Computed values

We ran rev-vdW-DF2 on GeSiC3 (space group R3m) and found that its density of states N(E) averaged over approximately E_F ± 0.2 eV is 0.127 states/eV per atom. We ran r²SCAN on WIr₄ (space group I4/m, no. 87) and found that its density of states N(E) averaged over approximately E_F ± 0.2 eV is 0.790 states/eV per atom. We ran r²SCAN on USn₃ (space group Pm3̄m, no. 221) (remark: not the ground state) and found that its density of states N(E) averaged over approximately E_F ± 0.2 eV is 0.888 states/eV per atom and its ⟨v_F⟩ is 4.480 10⁵ m/s. We ran LDA on InSnAs (space group I4mm, no. 107) and found that its density of states N(E) averaged over approximately E_F ± 0.2 eV is 0.484 states/eV per atom and its ⟨v_F⟩ is 9.760 10⁵ m/s. When Hf₅ZrC₂P₂ (space group Amm2, no. 38) (+1.5% equibiaxial strain in (100)) is calculated with GGA-PBEsol, the density of states N(E) averaged over approximately E_F ± 0.2 eV is 0.365 states/eV per atom, the strain energy is 7.449 meV/atom and the mean biaxial stress (tension positive) is 4.926 GPa. We ran r²SCAN on BaLa₂O₂ (space group I4/mmm, no. 139) (+2% equibiaxial strain in (110)) (remark: doubtful: the average over energy may be far from the value at the Fermi level itself, and can even change the other way) and found that its density of states N(E) averaged over approximately E_F ± 0.2 eV is 0.870 states/eV per atom. We ran r²SCAN on Cu₇In (space group Fm3̄m, no. 225) and found that its density of states N(E) averaged over approximately E_F ± 0.2 eV is 0.235 states/eV per atom. We ran HSEsol on Au (space group Fm3̄m, no. 225) and found that its density of states N(E) averaged over approximately E_F ± 0.2 eV is 0.233 states/eV per atom and its ⟨v_F⟩ is 16.46 10⁵ m/s.